Calculated properties

Compound, Symmetry, Case, Method, Remark, Result
V2MoPd, P4/mmm, "(110) surface, 8.7 Å film", HSE12s+SOC, -, density of states within about 0.2 eV of the Fermi level 0.635 states/eV per atom
hexagonal CuPt₂, P6₃/mmc, "(0001)-oriented surface, 6.6 Å slab", PBEsol+SOC, doubtful, density of states within about 0.2 eV of the Fermi level 1.204 states/eV per atom
Pd3In, Pm-3m, -, HSE06, -, density of states within about 0.2 eV of the Fermi level 0.498 states/eV per atom; mean Fermi velocity 5.004 10⁵ m/s
rhombohedral AuV₆, R-3, -, PBEsol, -, density of states within about 0.2 eV of the Fermi level 0.961 states/eV per atom; shear modulus (Hill average) 63.52 GPa; Young's modulus (Hill average) 172.2 GPa; elastic constant C11 293.6 GPa; elastic constant C12 144.5 GPa; elastic constant C13 156.8 GPa
monoclinic Hf₂N₃Sc₂, C2/m, "(001)-oriented surface, 10.8 Å slab", r2SCAN, -, density of states within about 0.2 eV of the Fermi level 0.386 states/eV per atom
SrRuIrGa2, I-4m2, "(100) surface, 6.4 Å film", PBEsol, -, density of states within about 0.2 eV of the Fermi level 0.885 states/eV per atom
CaCoH₆Li, -, "film, in (110) orientation,, ~9 Å thick, outermost H replaced by Cl", PBEsol, -, density of states within about 0.2 eV of the Fermi level 0.112 states/eV per atom
tetragonal InNb₅, P4/mmm, -, PBEsol, -, density of states within about 0.2 eV of the Fermi level 0.770 states/eV per atom; shear modulus (Hill average) 51.36 GPa; Young's modulus (Hill average) 139.7 GPa; elastic constant C11 248.5 GPa; elastic constant C12 132.8 GPa; elastic constant C13 125.0 GPa
L12 MnNi₃, -, "(311)-oriented surface, 4.2 Å slab", r2SCAN, -, density of states within about 0.2 eV of the Fermi level 0.780 states/eV per atom; spin polarisation near the Fermi level -60.28 %; largest spin moment on one atom 4.055 μB
CaAuGa, -, "(100) film, about 8 Å thick (on the ordered crystal's own axes)", rev-vdW-DF2, -, density of states within about 0.2 eV of the Fermi level 0.679 states/eV per atom
orthorhombic HfOTi₂, Cmmm, "(100)-oriented surface, 11.4 Å slab", r²SCAN+D3(BJ), -, density of states within about 0.2 eV of the Fermi level 0.755 states/eV per atom
orthorhombic In₂Sn₂Sr₃, Immm, "(010)-oriented surface, 9.8 Å slab", HSE06, -, density of states within about 0.2 eV of the Fermi level 0.431 states/eV per atom